Task: estimate the r²SCAN result for tetragonal Rh$_2$Cr in I4/mmm.
Answer: volume per atom 13.0 Å3/atom

Task: estimate the r2SCAN+rVV10 result for tetragonal Ni$_4$PdIrGe$_4$Si$_2$ in I4mm.
Answer: computed band gap E$_g$ 0.00 eV

Task: estimate the HSE result for a film with its surfaces parallel to the (110) planes of PdPtFe$_3$Mn (about 8 Å thick (on the ordered crystal's own axes)).
Answer: density of states within about 0.2 eV of the Fermi energy 0.318 states/eV per atom, spin polarisation near the Fermi level -40.30 % and maximum atom-resolved spin moment 4.123 Bohr magnetons

Q: What does r²SCAN give for the (0 1 0) facet of monoclinic AlGa$_3$Pt$_2$Sc$_2$ in Cm (6.3 Å film)?
A: The density of states within about 0.2 eV of the Fermi energy is 0.645 states/eV per atom.

Q: What does HSE give for V substituting for Mn in MnTe2 in P-3m1 (1 in 9)?
A: The maximum atom-resolved spin moment is 4.033 Bohr magnetons.

Q: What does r²SCAN give for Sn incorporated on the Mg sublattice in monoclinic magnesium sesquicarbide in C2/m (1 in 24)?
A: The substitution energy is 3.58 eV.

Task: estimate the r²SCAN result for HfTiSe4 in Imma.
Answer: volume per atom 24.3 Å3/atom

Task: estimate the HSEsol result for a neutral Ta-site vacancy (site 2 of 3) in orthorhombic PdNb$_6$Ta$_5$ in Immm (24-atom cell).
Answer: density of states within about 0.4 eV of the Fermi energy 0.829 states/eV per atom

Task: estimate the mBEEF result for Pt substituting for Be in zinc-blende BeSe in F-43m (1 in 27).
Answer: total magnetization of the cell 1.999 Bohr magnetons and maximum atom-resolved spin moment 0.815 Bohr magnetons

Q: What does r²SCAN give for a neutral Cu-on-Ni antisite defect (next to 4 Co and 8 Ni) in tetragonal CuNi$_6$Co in P4/mmm (32-atom cell, from the pure elements)?
A: The ΔE$_f$ is 0.32 eV.

Task: estimate the DFT-LDA result for the (1 0 1) facet of tetragonal Al$_4$Ag in I4/mmm (11.4 Å film) (remark: doubtful).
Answer: density of states within about 0.2 eV of the Fermi energy 0.450 states/eV per atom

Q: What does LAK give for hexagonal hafnium diboride?
A: The density of states within about 0.4 eV of the Fermi energy is 0.087 states/eV per atom.

Task: estimate the GGA-PBEsol result for Pb incorporated on the In sublattice in a sheet of ordered In$_{0.5}$Ga$_{0.5}$Te (1 in 9).
Answer: substitution energy 1.09 eV

Task: estimate the DFT-LDA result for Nb incorporated on the Ta sublattice in tetragonal TaSiC$_2$ in P$\bar{4}$m2 (1 in 8).
Answer: density of states within about 0.4 eV of the Fermi energy 0.292 states/eV per atom

Task: estimate the r2SCAN+D3(BJ) result for Mg4GaPb in P4/mmm.
Answer: computed band gap E$_g$ 0.00 eV

Q: What does LAK give for a neutral Ru-on-Zr antisite defect in cubic Ru$_2$ZrSc in Fm$\bar{3}$m (32-atom cell, from the pure elements) (remark: doubtful: it includes the strain energy of another functional's geometry)?
A: The ΔE$_f$ is 2.12 eV.

Q: What does HSE give for Cr substituting for Zn in Cu2ZnSnS4 in I-42m (1 in 5) (remark: doubtful: it includes the strain energy of another functional's geometry)?
A: The substitution energy is 0.46 eV.

Q: What does HSE give for the (1 0 0) facet of tetragonal ZnPt$_2$Rh in I4/mmm (7.7 Å film)?
A: The net magnetization is 0.25 μ_B/atom.

Q: What does LAK give for Br incorporated on the S sublattice (4-fold site) in rhombohedral Rh$_3$S$_8$ in R$\bar{3}$ (1 in 24) (remark: doubtful: it includes the strain energy of another functional's geometry)?
A: The substitution energy is 1.03 eV.

Task: estimate the r²SCAN result for a neutral Ta-site vacancy in tetragonal CoTa$_2$Ti$_2$ in I4/mmm (25-atom cell).
Answer: density of states within about 0.4 eV of the Fermi energy 0.954 states/eV per atom, spin polarisation near the Fermi level 9.96 %, total magnetization of the cell 2.666 Bohr magnetons and maximum atom-resolved spin moment 1.398 Bohr magnetons

Q: What does r²SCAN give for tetragonal Sn$_2$CuPd$_6$ in P4$_2$/mnm?
A: The density of states within about 0.4 eV of the Fermi energy is 0.374 states/eV per atom.

Task: estimate the GGA-PBEsol result for tetragonal Fe$_5$Ta$_4$Sc in P4/mmm.
Answer: net magnetization 0.27 μ_B/atom

Task: estimate the r²SCAN result for triclinic Pd$_4$Ni$_4$PtFeMn$_2$ in P1.
Answer: density of states within about 0.4 eV of the Fermi energy 0.545 states/eV per atom, spin polarisation near the Fermi level -45.86 %, maximum atom-resolved spin moment 4.011 Bohr magnetons and energy of mixing ΔE$_{mix}$ (reference states: Mn$_2$FePtNi$_8$ and Mn$_2$FePtPd$_8$, both in space group Cm) 37.88 meV atom⁻¹

Q: What does r²SCAN give for the (1 0 0) facet of tetragonal niobium oxide arsenate in P4/n (9.9 Å film)?
A: The conduction band minimum below the vacuum level is 5.37 eV.